First-principles data

1. Al10GdRu2 [Cmcm, #63]: PBE+U largest spin moment on one atom 6.920 μB
2. HfV2Si2 [Pbcm]: DFT-PBE largest spin moment on one atom 0.000 μB